[r2SCAN meta-GGA] orthorhombic TiPtSiGe (space group Pmn21), (100) slab, film thickness 7.3 Å: density of states within about 0.2 eV of the Fermi level = 0.664 states/eV per atom
[GGA-PBE] ordered Ta0.8Nb0.2C, (100) film, ~9 Å thick ({211} of the parent cubic lattice), outermost Ta replaced by Hf: density of states within about 0.2 eV of the Fermi level = 0.413 states/eV per atom
[GGA-PBEsol] tetragonal intermetallic NiCuAl2 (space group P4/mmm): density of states within about 0.2 eV of the Fermi level = 0.229 states/eV per atom
[PBE+D3(BJ)] PtSeTe (space group P3m1): density of states within about 0.2 eV of the Fermi level = 0.332 states/eV per atom
[revPBE] bcc wolfram, (110) slab, film thickness 4.5 Å: density of states within about 0.2 eV of the Fermi level = 0.917 states/eV per atom
[GGA-PBEsol] cubic cobalt metal (space group Fm-3m), (110) slab, film thickness 5.0 Å: density of states within about 0.2 eV of the Fermi level = 1.232 states/eV per atom, spin polarisation near the Fermi level = -71.58 %, largest spin moment on one atom = 1.882 μB
[r2SCAN+SOC] rhombohedral SnCdSeTe (space group R3m) (remark: doubtful): density of states within about 0.2 eV of the Fermi level = 0.089 states/eV per atom
[DFT-LDA] Ru2Rh (space group C2/c), (001) surface, 8.5 Å film: density of states within about 0.2 eV of the Fermi level = 1.215 states/eV per atom
[GGA-PBE] rock-salt yttrium monoantimonide, (001) slab, film thickness 12.2 Å: density of states within about 0.2 eV of the Fermi level = 0.127 states/eV per atom
[DFT-LDA] orthorhombic gold lead phosphide Au2PbP2 (space group Cmcm), (110) slab, film thickness 9.5 Å: density of states within about 0.2 eV of the Fermi level = 0.316 states/eV per atom
[DFT-LDA] tetragonal intermetallic Fe2CoPd (space group P4/mmm), (110) slab, film thickness 5.8 Å: density of states within about 0.2 eV of the Fermi level = 0.766 states/eV per atom, spin polarisation near the Fermi level = -59.44 %, largest spin moment on one atom = 3.016 μB
[GGA-PBEsol] CrB-type tantalum monoboride: density of states within about 0.2 eV of the Fermi level = 0.212 states/eV per atom, mean Fermi velocity = 6.338 10⁵ m/s
[DFT-LDA] Mo2CoS4 (space group C2/m), (100) surface, 11.3 Å film: density of states within about 0.2 eV of the Fermi level = 0.627 states/eV per atom
[r2SCAN meta-GGA] orthorhombic intermetallic Ni2InBi (space group Pmn21), (100) slab, film thickness 6.0 Å: density of states within about 0.2 eV of the Fermi level = 0.648 states/eV per atom
[DFT-LDA] intermetallic AlCu, (110) film, thickness ~14 Å, Ga replacing the outermost Al atoms (remark: doubtful): density of states within about 0.2 eV of the Fermi level = 0.321 states/eV per atom
[r2SCAN+SOC] LaAg2 (space group Imma), (110) surface, 4.0 Å film: density of states within about 0.2 eV of the Fermi level = 0.700 states/eV per atom
[GGA-PBEsol] orthorhombic manganese cobalt phosphide MnCoP (space group Pnma), (010) slab, film thickness 5.1 Å: density of states within about 0.2 eV of the Fermi level = 0.656 states/eV per atom, spin polarisation near the Fermi level = -9.95 %, largest spin moment on one atom = 3.113 μB
[DFT-LDA] orthorhombic ordered NbAs0.5P0.5 (space group Imm2): density of states within about 0.2 eV of the Fermi level = 0.184 states/eV per atom, mean Fermi velocity = 3.066 10⁵ m/s
[r2SCAN meta-GGA] orthorhombic CoNiGeSi (space group Pmc21), (010) slab, film thickness 11.6 Å: density of states within about 0.2 eV of the Fermi level = 0.335 states/eV per atom
[r2SCAN meta-GGA] tetragonal zirconium silicide Zr3Si2 (space group P4/mbm), (100) slab, film thickness 3.6 Å: density of states within about 0.2 eV of the Fermi level = 1.106 states/eV per atom
[GGA-PBEsol] cubic molybdenum (space group Im-3m), (111) slab, film thickness 4.5 Å (remark: doubtful): density of states within about 0.2 eV of the Fermi level = 0.644 states/eV per atom
[SCAN] TiGeSi, (001) film, roughly 9 angstroms thick, using the ordered phase's crystallographic axes: density of states within about 0.2 eV of the Fermi level = 0.745 states/eV per atom
[r2SCAN meta-GGA] rhombohedral GaSbP6 (space group R3m), (11-20) slab, film thickness 10.9 Å: density of states within about 0.2 eV of the Fermi level = 0.163 states/eV per atom
[GGA-PBE] rhombohedral Bi (space group R-3m) (remark: doubtful): density of states within about 0.2 eV of the Fermi level = 0.077 states/eV per atom
[GGA-PBEsol] orthorhombic intermetallic Pd2Au (space group Cmcm), (001) slab, film thickness 9.9 Å: density of states within about 0.2 eV of the Fermi level = 1.261 states/eV per atom
[GGA-PBEsol] intermetallic ScHf3, (0001) film, thickness ~10 Å, Ta replacing the outermost Hf atoms: density of states within about 0.2 eV of the Fermi level = 1.213 states/eV per atom
[r2SCAN meta-GGA] MnAlGe, (100) film, about 10 Å thick, with Na for the outermost Mn: density of states within about 0.2 eV of the Fermi level = 0.414 states/eV per atom, spin polarisation near the Fermi level = -5.83 %, largest spin moment on one atom = 3.053 μB
[LDA (VWN)] monoclinic ordered Zr0.5Ti0.5Se2 (space group P2/m), sheet, 2-layer stack (remark: doubtful): density of states within about 0.2 eV of the Fermi level = 0.182 states/eV per atom
[r2SCAN+rVV10] tetragonal intermetallic TiCoCuAl (space group P4mm), (110) slab, film thickness 4.0 Å: density of states within about 0.2 eV of the Fermi level = 0.782 states/eV per atom
[DFT-LDA] NiAs-type nickel bismuthide, (10-10) slab, film thickness 3.6 Å: density of states within about 0.2 eV of the Fermi level = 1.380 states/eV per atom
[PW91] tetragonal manganese disilicide (space group I4/mcm): density of states within about 0.2 eV of the Fermi level = 0.627 states/eV per atom
[RPBE] orthorhombic manganese vanadium oxide MnVO4 (space group Cmmm), (100) slab, film thickness 6.3 Å: density of states within about 0.2 eV of the Fermi level = 0.296 states/eV per atom, spin polarisation near the Fermi level = 99.81 %, largest spin moment on one atom = 2.969 μB